Compound; Space group; Method; Result
tetragonal Sn2CGe; P-4m2, tetragonal; GGA-PBEsol; enthalpy of formation 0.63 eV per atom
cubic Pb2HfTiO6; Fm-3m, cubic; r2SCAN meta-GGA; "unit-cell edge length a 8.052 Å; theoretical density 9.373 g cm⁻³; mean nearest-neighbour distance 2.150 Å; min. Ti–1NN distance 1.964 Å; longest center-to-vertex distance in the Ti coordination polyhedron 1.964 Å"